Nb3Te [Pm-3n] was studied in r2SCAN, for the best-conducting or the mean polarisation (remark: above a zero of ε1 at 0.73 eV that is too damped to count), where its ħω_p of the lowest plasmon (most conductive polarisation or polarisation average) equals 20.31 eV. Within Meep, on r2SCAN, SmPdIn [P-62m] is found to have a wire-grid extinction ratio (ER) at λ = 248 nm of 22.5 dB and a TM transmittance of the wire-grid polarizer at 248 nm of 46 %.